Simulation summary

B3LYP-D4/C-PCM with no outer waters predicts that [AsO2(OH)]²⁻ in aqueous solution (trigonal pyramidal, spin multiplicity 1) has an internuclear distance between the most positively charged H and the O bonded to it of 0.971 angstrom, a vibrational ZPE of 44.6 kJ/mol and a CN of As of 3.

rev-vdW-DF2//r²SCAN+rVV10 gives the reaction Hf* + Cl* + Hdmae(g) → Hf(dmae)* + HCl(g) (dmae = 2-dimethylaminoethoxide) at a top Hf atom (originally bonded to 4 O and 3 Cl) on Cl-covered monoclinic HfO2(-111), 9.2 Cl atoms/nm² (1.31 nm² surface cell) (remark: not checked against measurements; includes the strain of a crowded layer; may include a rearrangement of the surface) a reaction energy of the ligand's uptake of -1.41 eV.

DFT (LDA) gives a parallel bilayer of Bi2Se3 on InSe in AbbA BcAbC stacking (sites lettered from the bottom, anions in capitals, strained to a common lattice) (remark: not checked against measurements) an interlayer distance between facing atomic planes of 2.727 angstrom, an electrostatic potential difference (vacuum above minus vacuum below) of -43.2 mV, a frequency of the shearing vibration between rigid layers of 13.6 cm-1 and a rigid-layer compressional mode frequency of 24.3 cm-1.

PBEsol on HSE06 geometries gives B on Ga's site in wurtzite GaN (P63mc) (charge +1, spin 1/2, about C3v symmetry, nucleus: Ga with 4 N at 1.95 Å, 2.96 Å from the atom with the most spin) an e²qQ/h for ⁶⁹Ga of 0.62 MHz and a Voronoi spin population of the atom of -0.002 electrons.

LAK on r²SCAN geometries gives an O atom (bonded to 1 In and 2 Zn; 2.98 Å from the defect) at interstitial H (charge +1; as a hydroxyl; nearest metals Ga at 2.4 Å, In at 2.6 Å, Zn at 2.7 Å, Zn at 2.7 Å and Ga at 2.9 Å) in amorphous phase of InGaZnO4 (3 K/ps quench) (remark: such values missed their lab check; a learned potential made the glass; the sign means little, as η is near 1) a ¹⁷O QCC (C_Q) of -4.64 MHz.

DFT-PBEsol predicts that rutile-structured TiO2 with 2 aluminum substituted for titanium and 1 missing oxygen atom per 16 formula units (most stable candidate in the search, 0% biaxially strained (001) layer with monoclinic Cm symmetry) (remark: not checked against measurements) has a strain energy with respect to the stress-free structure of 0.0 meV per formula unit and an in-plane stress (σxx + σyy)/2 (tensile positive) of 0.0 GPa.

optB88-vdW//rev-vdW-DF2 predicts that CCHCHCHCCHC* → CCHCHCHC* + CHC* on Ni(111) (remark: the same calculation in rev-vdW-DF2 missed its lab check) has a transition-state energy relative to the adsorbed reactant of 0.86 eV.

ωB97M-V//ωB97X-D3(BJ) predicts that gaseous GeMeBr3 (name: tribromo(methyl)germane) has an energy change of the cation on relaxation from the neutral geometry of -0.72 eV and an energy change of the anion on relaxation from the neutral geometry of -1.30 eV.

transition-state theory with Eckart tunneling on r²SCAN-D4//ωB97X-D3(BJ) predicts that the gas-phase reaction Hf(CH3O)(MeCp)2(CH3) + Si(NH2)4 → Hf(NHSi(NH2)3)(CH3O)(MeCp)(CH3) + MeCpH (second reactant: a molecular model of an amino group; surface modeled: silicon nitride; MeCpH: 1-methylcyclopentadiene) (remark: not checked against measurements; another of the model's groups binds in the highest saddle, which may lie too low) has a common logarithm of the high-pressure limiting rate coefficient in cm³ molecule⁻¹ s⁻¹ at 100 °C of -25.8, a common logarithm of the high-pressure limiting rate coefficient in cm³ molecule⁻¹ s⁻¹ at 200 °C of -24.0, a common logarithm of the high-pressure limiting rate coefficient in cm³ molecule⁻¹ s⁻¹ at 300 °C of -22.8 and a common logarithm of the high-pressure limiting rate coefficient in cm³ molecule⁻¹ s⁻¹ at 400 °C of -21.8.

B3LYP-D4/C-PCM with no outer waters gives aqueous [ZnF3(OH)]²⁻ (tetrahedral, singlet) a r(Zn–F) of 1.953 angstrom and a Zn–OH distance of 1.951 angstrom.

DFT-HSE06 gives Lu3Cu4Si4 (Immm) (crystal structure from r²SCAN, cell edges a, b, c in order of increasing length) an areal ballistic conductance for transport normal to the (001) plane of 0.194 ×10¹⁵ S/m², an areal ballistic conductance for transport normal to the (100) plane of 0.322 ×10¹⁵ S/m², an areal ballistic conductance for transport normal to the (010) plane of 0.234 ×10¹⁵ S/m², an areal ballistic conductance for transport normal to the (110) plane of 0.316 ×10¹⁵ S/m², an areal ballistic conductance for transport normal to the (101) plane of 0.315 ×10¹⁵ S/m² and an areal ballistic conductance for transport normal to the (011) plane of 0.237 ×10¹⁵ S/m².

PBEsol on HSE06 geometries predicts that the model's 2 Ge atoms bonded to three Ge and one H in the Ge in a stack of HfO2 on Ge(001) (remark: atoms' shifts narrowly missed their lab check; one small model of the interface) has a mean initial-state Ge 2p binding energy shift relative to the average in the Ge interior of -0.26 eV, a lowest initial-state Ge 2p BE shift with respect to the average line position in the Ge interior of -0.42 eV and a maximum initial-state Ge 2p CLS with respect to the Ge-interior average of -0.09 eV.

rev-vdW-DF2//r²SCAN+rVV10 predicts that the reaction BH2* → BH* + H* (decomposition of an adsorbed fragment; the group's H moves to a surface Ge atom that is three or more bonds from its site, and its B atom bonds to a surface Ge atom that is two bonds from its site) at the two atoms of one dimer (Ge-BH2 and Ge-H) on otherwise clean Ge(001)-2×1 with in-plane strain ε∥ = −1.5% (2.48 nm² surface cell) (remark: r2SCAN+rVV10 missed its lab check on barriers; a state with two lone dangling bonds may have a lower, spin-polarized form; the surface rearranged as it relaxed) has an energy barrier of 1.76 eV and an activation energy of the reverse reaction of 0.92 eV.

ωB97M-V//ωB97X-D3(BJ) gives the gas-phase dissociation MoCl4(NCMe) → MoCl4 + MeCN (NCMe: acetonitrile) (remark: not checked against measurements) a bond dissociation energy D_0 of 0.82 eV.

DFT-r2SCAN predicts that an O atom (bonded to 1 Ga and 3 Zn; 3.94 Å from the defect) at interstitial H (charge +1; as a hydroxyl; nearest metals Zn at 2.3 Å, Zn at 2.4 Å, Zn at 2.5 Å, Zn at 2.8 Å and Zn at 3.2 Å) in Ga-Zn-O in the amorphous phase (Ga:Zn at. ratio 1:1) (remark: such values missed their lab check; a learned potential made the glass) has a ¹⁷O QCC (C_Q) of 1.96 MHz and an EFG tensor asymmetry of 0.69.

r²SCAN+rVV10 with HSE06 band edges gives interstitial Ta in monoclinic As2Se3 (P21/c) (in the growth that favours it most, with chemical potentials relative to the elements of -2.36 eV for Ta) (remark: a lower state may be missing; an unsure finite-size correction; not checked against measurements) a defect formation energy at the valence band maximum (q = +5) of 0.96 eV and a defect formation energy at the valence band maximum (q = +4) of 0.89 eV.